Task: estimate the GGA-PBEsol result for CrIr3 [Pmmn].
Answer: Debye temperature derived from elastic moduli 449.3 K

Q: What does HSE give for orthorhombic ScZnIn2 [Cmcm, #63]?
A: The density of states within about 0.2 eV of the Fermi energy is 0.276 states/eV per atom.

Task: estimate the GGA-PBEsol result for a neutral missing O atom (V_O) (next to 2 Mg and 2 Ti) in triclinic magnesium titanate [P-1, #2] (supercell size: 30 atoms, reference: pure elements).
Answer: E_form 6.0 eV

Q: What does WC give for tetragonal Ag2Cu3 [P4/mmm, #123]?
A: The density of states within about 0.2 eV of the Fermi energy is 0.292 states/eV per atom.

Q: What does r²SCAN give for the tetragonal MgCuZn2Se4 (100) surface [I-42m, #121] (5.6 Å thick layer)?
A: The WF is 4.0 eV.

Task: estimate the r²SCAN result for neutral interstitial Zn (Zn_i) in triclinic Hg5ZnSeTe5 [P1, #1] (supercell size: 36 atoms, reference: pure elements) (remark: doubtful).
Answer: E_form 1.2 eV

Q: What does r2SCAN+D3(BJ)-ATM give for the rhombohedral Sc3IrO (10-10) surface [R-3c, #167] (7.0 Å thick layer)?
A: The density of states within about 0.2 eV of the Fermi energy is 0.684 states/eV per atom.

Task: estimate the MACE-MPA-0 (machine-learned potential) result for orthorhombic IrGa2O6 [Pnnm, #58].
Answer: heat of formation -1.4 eV/atom

Task: estimate the DFT-LDA result for the cubic HfCrFeAl (110) surface [F-43m, #216] (6.5 Å thick layer).
Answer: magnetic moment per atom 0.9 μ_B/atom

Task: estimate the HSEsol result for a neutral Mn vacancy in a sheet of TaMnTe2 (32-atom cell) (remark: doubtful: the k-mesh, or the interpolation on it, may be too coarse).
Answer: M_tot per cell 17 μ_B

Task: estimate the r²SCAN result for a neutral Cu antisite on the Al site (Cu_Al) in orthorhombic PtNi2CuAl4 [Pmmm, #47] (32-atom supercell).
Answer: density of states within about 0.4 eV of the Fermi energy 0.344 states/eV per atom

Task: estimate the GGA-PBEsol result for the rhombohedral CoPd3 (11-20) surface [R-3m, #166] (6.7 Å thick layer).
Answer: calculated band gap E_g 0.0 eV

Task: estimate the HSE result for a Pd dopant on a Ru site (Pd_Ru) in tetragonal Ti2WRu [P4/mmm, #123] (Pd doping level: 10%).
Answer: density of states within about 0.4 eV of the Fermi energy 0.588 states/eV per atom

Task: estimate the HSE result for orthorhombic Mn2CoNi3Au2N [Fmm2, #42].
Answer: calculated band gap E_g 0.0 eV

Task: estimate the TM result for Rb substituting for Cs in Cs2InF5 [P4/mmm] (1 in 8) (remark: doubtful: it includes the strain energy of another functional's geometry).
Answer: energy of substitution 0.2 eV

Task: estimate the GGA-PBEsol result for a Ru dopant on a Si site (Ru_Si) in chalcopyrite zinc silicon arsenide (1/8 substitution).
Answer: energy of substitution 1.5 eV